Computed values

BuNH2 adsorbed on Si0.5Ge0.5(100)-(2×1), with one H on each dimer atom (adsorbed as the whole molecule, 0.82 per square nanometre) was studied in r2SCAN+rVV10 (remark: one random arrangement of the alloy), where its closest-contact distance between adsorbate N and surface Ge atoms not bonded to each other equals 3.49 Å.